DFT results

Calculations on the (11-20) surface plane of CGe<sub>3</sub>Si<sub>4</sub> (P3m1, #156) (5.5 Å thick film) with PBEsol yield a work function of 4.79 eV.
Calculations on a neutral O interstitial in SrLaPt2P2 (P63/mmc) (36-atom cell) with r2SCAN yield a density of states within about 0.4 eV of the Fermi level of 0.279 states/eV per atom.
Calculations on neutral interstitial Sn (Sn<sub>i</sub>) in AuCuSn<sub>2</sub> (P1, #1) (24-atom simulation cell, with respect to the elemental phases) with SG4 (remark: doubtful: it includes the strain energy of another functional's geometry) yield a defect formation energy of 0.69 eV.
With PET-OMat-S (machine-learned potential), we obtain for VWIr2 (Imma) an energy of formation of -0.33 eV/atom.
Calculations on niobium metal with optB88-vdW yield a density of states within about 0.4 eV of the Fermi level of 1.425 states/eV per atom.
With r2SCAN, we obtain for a neutral Pt vacancy (site 1 of 4) in Fe2Pt9Zn (P4/mmm) (48-atom cell, from the pure elements) a defect formation energy of 1.37 eV.
With SG4, we obtain for a Si-for-Ga substitution (Si<sub>Ga</sub>) (site 2 of 3) in Al<sub>3</sub>CuGa<sub>4</sub>La<sub>2</sub> (C222, #21) (1 out of 12) (remark: doubtful: it includes the strain energy of another functional's geometry) a substitution energy of 0.41 eV.
With r2SCAN+D3(BJ), we obtain for a neutral Se-on-S antisite defect (Se<sub>S</sub>) (site 3 of 3) in Pt<sub>4</sub>S<sub>3</sub>Se<sub>7</sub>Ti (P3m1, #156) (45-atom simulation cell, with respect to the elemental phases) a defect formation energy of 0.05 eV.
With r2SCAN, we obtain for GePb<sub>5</sub>SiSn (P222, #16) a volume of 35.5 Å³/atom.
Calculations on Ga<sub>5</sub>Mg (C2/m, #12) with PBEsol yield a lowest optical phonon at the zone centre (negative if imaginary) of 58.94 cm⁻¹.
With r2SCAN, we obtain for V substituting for Nb in Nb3Ga2C (P4132) (1 in 12) a substitution energy of 0.31 eV.
Calculations on the (001) surface plane of neptunium dodecaboride (Fm-3m, #225) (11.1 Å thick film) with PBEsol yield a work function of 5.11 eV.
Calculations on a Cr-for-Si substitution (Cr<sub>Si</sub>) in wurtzite-derived beryllium silicon nitride (1 out of 8) with r2SCAN yield a net spin moment of the cell of 2 μB and a largest spin moment on one atom of 1.698 μB.
With PBEsol, we obtain for CuFePd<sub>2</sub> (I4/mmm, #139) a lattice constant a of 3.879 Å, a lattice constant c of 7.002 Å, a density of 10.47 g/cm³, a mean distance to the nearest neighbour of 2.612 Å and a shortest distance between two atoms of 2.612 Å.
With vdW-DF3-opt1, we obtain for a neutral Te-on-Pb antisite defect (Te<sub>Pb</sub>) (next to 1 Se and 5 Te) in Cd<sub>3</sub>Pb<sub>4</sub>SeTe<sub>6</sub> (P-1, #2) (28-atom simulation cell, with respect to the elemental phases) (remark: doubtful: it includes the strain energy of another functional's geometry) a defect formation energy of 1.26 eV.
Calculations on a Fe-for-Cu substitution (Fe<sub>Cu</sub>) (site 1 of 2) in enargite AsCu<sub>3</sub>S<sub>4</sub> (1 out of 12) with r2SCAN (remark: doubtful: the moment doesn't fit the electron count, so bands are partly filled on this k-mesh) yield a calculated gap between filled and empty levels of 0.000 eV.
Calculations on a Cd-for-Y substitution (Cd<sub>Y</sub>) in yttrium tetraboride (P4/mbm, #127) (1 out of 8) with HSE06 yield a substitution energy of 5.06 eV.
Calculations on the (010) surface plane of BaCaSn (Pnma, #62) (10.5 Å thick film) with MS1 yield an ionization energy of 2.86 eV.
Calculations on the (110) surface of MgGa (Cmcm) (11.0 Å film) with PET-MAD-S 1.6 (machine-learned potential) yield a surface energy of 0.79 J/m2.
Calculations on the neutral Rh vacancy (V<sub>Rh</sub>) in CoIrO<sub>8</sub>Rh<sub>2</sub> (Cmmm, #65) (24-site supercell) with PBEsol+DMFT yield a largest lasting moment of a d shell in the paramagnet of 0.797 μB and a largest instantaneous moment of a d shell of 1.661 μB.
With r2SCAN+rVV10, we obtain for a Zn-for-Al substitution (Zn<sub>Al</sub>) in AlAsIn<sub>4</sub>P<sub>4</sub> (I-4m2, #119) (1 out of 5) a substitution energy of 1.42 eV.
Calculations on the (010) surface plane of Hf<sub>2</sub>Se<sub>3</sub> (P2<sub>1</sub>/m, #11) (11.0 Å thick film) with HSE06 yield an ionization energy of 4.37 eV.
Calculations on the (010) surface of Y6P5As (C2/m) (11.9 Å film) with r2SCAN+SOC (remark: doubtful: it includes the strain energy of another functional's geometry) yield a surface energy of 1.62 J/m2.
Calculations on a 2D sheet of Al<sub>2</sub>Ni<sub>2</sub>Se<sub>5</sub> (P-3m1, #164) (1 ML) with HSE06 (remark: not the ground state; doubtful) yield a density of states within about 0.2 eV of the Fermi level of 0.301 states/eV per atom.
Calculations on La<sub>2</sub>Ni<sub>2</sub>Sn (P4/mbm, #127) with PBEsol yield a bulk modulus of 79 GPa.
With HSE06, we obtain for the (001) surface of ScIrGa2 (P21/m) (14.4 Å film) (remark: doubtful: it includes the strain energy of another functional's geometry) a surface energy of 1.26 J/m2.
With HSE06, we obtain for a F-for-O substitution (F<sub>O</sub>) in La<sub>2</sub>O<sub>6</sub>RuSr (R-3, #148) (1 out of 24) a calculated widest gap near the Fermi level of 1.663 eV, a calculated gap between filled and empty levels of 1.663 eV, a net spin moment of the cell of 7 μB and a largest spin moment on one atom of 1.397 μB.
Calculations on substitutional Co (Co<sub>Cr</sub>) (12-fold site) in A15 chromium metal (1 out of 32) with HSE06 yield a density of states within about 0.4 eV of the Fermi level of 0.471 states/eV per atom.
With HISS, we obtain for the (010) surface of CuAlSSe (Cc) (11.5 Å film) an ionization energy of 6.67 eV.
With r2SCAN, we obtain for neutral interstitial Lu (Lu<sub>i</sub>) in ClLuO<sub>4</sub>W (P-1, #2) (28-site supercell) (remark: doubtful: the moment doesn't fit the electron count, so bands are partly filled on this k-mesh) a net spin moment of the cell of 2.51 μB and a largest spin moment on one atom of 1.033 μB.
With PBEsol, we obtain for a Mn-for-Al substitution (Mn<sub>Al</sub>) in beta1-AlCu<sub>3</sub> (1 out of 8) a density of states within about 0.4 eV of the Fermi level of 0.310 states/eV per atom, a spin polarisation near the Fermi level of -12.45 %, a net spin moment of the cell of 3.963 μB and a largest spin moment on one atom of 3.652 μB.
With LDA, we obtain for Br<sub>6</sub>ReTl<sub>2</sub> (C2/m, #12) (remark: not the ground state) a calculated band gap of 0.18 eV.